First-principles data

MnTa3Se8 in Imm2, No. 44 | r2SCAN+rVV10 | electron occupation of the 3d subshell per manganese atom 5.5 | band center ε_3d − E_F of occupied Mn states -3.02 eV | electron occupation of the 5d subshell per tantalum atom 3.9 | electron occupation of the 4p subshell per selenium atom 4.4 | band center ε_4p − E_F of occupied Se states -3.32 eV